| crystal | space group | case | theory | remark | E_f [eV] |
|---|---|---|---|---|---|
| Ge1 Pt2 | I4/mmm | neutral V_Ge center, germanium-rich, 24 atoms/cell | DFT (PBEsol) | - | 2.8 |
| Ca3 In3 Zn8 | C2/m | neutral V_In center (8-fold site), 28-site supercell, all Δμ = 0 relative to the elemental phases | r2SCAN meta-GGA | - | 1.4 |
| GaAl3As2Sb2 | R3m | neutral Sb-on-As antisite (next to 4 Al), 32-atom cell, from the pure elements | rVV10 | doubtful: it includes the strain energy of another functional's geometry | 0.8 |
| Al4 Ru1 Ta1 Ti2 | Pmm2 | neutral V_Al center (site 1 of 4), 32-site supercell, all Δμ = 0 relative to the elemental phases | r2SCAN+SOC | doubtful: it includes the strain energy of another functional's geometry | 2.7 |
| Na3LuCl6 | R3 | neutral Na vacancy (site 3 of 3), 30-atom cell, from the pure elements | DFT (PBEsol) | - | 5.0 |
| ordered CdS0.875Se0.125 | R3m | neutral H_i center, 48-site supercell, all Δμ = 0 relative to the elemental phases | r2SCAN+SOC | doubtful: it includes the strain energy of another functional's geometry | 2.0 |
| WMo3S2Se6 | Pm | neutral S vacancy (next to 1 Mo and 2 W), 24-atom cell, from the pure elements | DFT-LDA | doubtful: it includes the strain energy of another functional's geometry | 4.2 |
| Sr2Pt3AuGe4 | P-4m2 | neutral Pt vacancy (5-fold site), 30-atom cell, from the pure elements | HSE06 hybrid DFT | doubtful: it includes the strain energy of another functional's geometry | 2.6 |
| Ni2 Se2 Tl1 | I4/mmm | neutral Se_Tl center, 25-site supercell, all Δμ = 0 relative to the elemental phases | DFT-LDA | doubtful: it includes the strain energy of another functional's geometry | 1.2 |
| Ga4 In1 La2 Pt3 | P-4m2 | neutral Pt_i center, 30-site supercell, all Δμ = 0 relative to the elemental phases | BEEF-vdW | doubtful: it includes the strain energy of another functional's geometry | 1.0 |
| Ir3 Ni4 Pt1 Si8 | Pm | neutral V_Si center (site 6 of 8), 32-site supercell, all Δμ = 0 relative to the elemental phases | r2SCAN meta-GGA | - | 2.4 |
| Cd7 Se5 Te2 | I-4m2 | neutral V_Te center, 28-site supercell, all Δμ = 0 relative to the elemental phases | HSE06 hybrid DFT | - | 2.8 |
| In5 Se8 | I-4m2 | neutral In_Se center (3-fold site), selenium-rich, 26 atoms/cell | r2SCAN meta-GGA | - | 0.9 |
| Pd9 Te2 Ti1 | P4/mmm | neutral V_Te center, 24-site supercell, all Δμ = 0 relative to the elemental phases | r2SCAN+rVV10+SOC | doubtful: it includes the strain energy of another functional's geometry | 2.0 |
| Ni1 Pt9 Ta2 | P4/mmm | neutral V_Pt center (site 3 of 4), 24-site supercell, all Δμ = 0 relative to the elemental phases | DFT (PBEsol) | - | 2.1 |
| Ba2 Ga1 Si3 | Fmmm | neutral Ga_i center, 24-site supercell, all Δμ = 0 relative to the elemental phases | r2SCAN meta-GGA | - | 3.7 |
| Rb2AgCrCl6 | Fm-3m | neutral Ag-on-Cr antisite, 40-atom cell, from the pure elements | PET-OMat-S (machine-learned potential) | - | 2.8 |
| ordered ScSe0.25S0.75 | Pm-3m | neutral V_Sc center (next to 4 S and 2 Se), 32-site supercell, all Δμ = 0 relative to the elemental phases | SevenNet-l3i5 (machine-learned potential) | - | 0.3 |
| Ag1 Co1 Ru6 | P4/mmm | neutral Ag_Co center, 32-site supercell, all Δμ = 0 relative to the elemental phases | MACE-MPA-0 (machine-learned potential) | - | 1.9 |
| Cl4 Cs2 I2 Pd1 | I4/mmm | neutral I_Cl center, 36-site supercell, all Δμ = 0 relative to the elemental phases | r2SCAN meta-GGA | - | 0.8 |
| Fe6 Ir1 V1 | P4/mmm | neutral Ir_Fe center (site 2 of 3), 32-site supercell, all Δμ = 0 relative to the elemental phases | PET-OMat-S (machine-learned potential) | - | -0.1 |
| O6 Po1 Pt1 Sr1 | P312 | neutral Ar_i center, 27-site supercell, all Δμ = 0 relative to the elemental phases | BEEF-vdW | - | 2.7 |
| Ge1 In4 S3 | I4/mmm | neutral V_In center (next to 2 Ge and 4 S), 32-site supercell, all Δμ = 0 relative to the elemental phases | r2SCAN meta-GGA | - | 0.8 |
| Al7 Hf3 Pd2 | C2/m | neutral V_Hf center (20-fold site), 36-site supercell, all Δμ = 0 relative to the elemental phases | PET-OMAD-S (machine-learned potential) | - | 2.9 |